Simulation summary

Compound; Symmetry; Method; Remark; Mixing enthalpy with respect to Cmcm BaLu₂O₄ and Cmcm PbLu₂O₄ [meV atom⁻¹]
BaPbLu4O8; Amm2; r2SCAN; doubtful: the cell and its end members may not have kept one structure; 0.308